Computed values

At the HSE06 on r²SCAN geometries level, lead-doped 4H-SiC (P6_3mc) containing 1.3×10²¹ cm⁻³ of substitutional Pb_C (2.78% of that sublattice) (periodic array of neutral dopants, site beside 4 Si (hexagonal), at the undoped r2SCAN lattice, site symmetry 3m, no spin-orbit coupling) (remark: this method missed its lab check; another form is close in energy, and other methods may prefer it; other states lie between the host-like edges) shows a calculated ΔE_g on doping (host-like band edges) of 0.154 eV.

According to HSE06, Sc_Al-Zr_Al in 2H-AlN (charge -1, spin 1, about Cs symmetry, nucleus: N with 2 Al at 1.80 Å, 1 Zr at 2.09 Å and 1 Sc at 2.12 Å, 2.09 Å from the atom with the most spin) has a ¹⁴N HFC principal value A_ii (lowest in magnitude) of -1.29 MHz, a ¹⁴N A-tensor eigenvalue of intermediate magnitude of -2.13 MHz, a largest-magnitude principal component of the nitrogen-14 hyperfine interaction of -4.19 MHz and a core contribution to A_iso(¹⁴N) of -0.13 MHz.